| compound | system | theory | remark | result |
|---|---|---|---|---|
| layered perovskite Sr$_5$Ti$_4$O$_{13}$ (Ruddlesden-Popper) with 2 La and 2 Na in place of Sr for every 2 formula units | most stable configuration found, fully relaxed cell, P1 symmetry | r2SCAN+rVV10 | not checked against measurements; its symmetry isn't settled | effective CN of La atoms 10.2; maximum atomic displacement of La relative to its ideal position 0.13 Å; ⟨Sr–X⟩ bond length 2.699 Å; d$_{min}$ of Sr bonds 2.390 Å; effective CN of Sr atoms 10.3; maximum atomic displacement of Sr relative to its ideal position 0.12 Å |
| La/H co-substituted tetragonal HfO$_2$ of space group P42/nmc, with La on 3.12% of cation sites and H on 1.56% of anion sites | cell and ions relaxed to zero stress, single Hf$_{31}$LaO$_{63}$H SQS cell | r2SCAN+rVV10 | - | average effective coordination number of La 7.8; mean interatomic distance from La to its bonded neighbors 2.408 Å; average effective coordination number of Hf 6.5; mean interatomic distance from Hf to its bonded neighbors 2.130 Å; average effective coordination number of O 3.2; mean interatomic distance from O to its bonded neighbors 2.136 Å |